Q: What does DFT-LDA give for neutral Znᵢ in Mg₃Y₃AgCuZn (P6̄) (relative to the pure elements, supercell of 27 atoms) (remark: doubtful: it includes the strain energy of another functional's geometry)?
A: The formation energy E_f is 0.19 eV.

Q: What does HSE06 hybrid DFT give for Se₈TeO₃ (C2)?
A: The computed band-gap energy is 1.20 eV.

Task: estimate the r2SCAN meta-GGA result for the (010) surface of Mg2Y3Au3Zn (Amm2) (19.5 Å film).
Answer: mean nearest-neighbour (NN) spacing 2.830 Å, z_max − z_min of the slab's atomic positions 17.93 Å and shortest interatomic distance 2.728 Å

Task: estimate the r2SCAN meta-GGA result for a neutral Sr-on-La antisite in SrLaTi2O6 (Pmn21) (40-atom cell).
Answer: maximum host-atom displacement 0.120 Å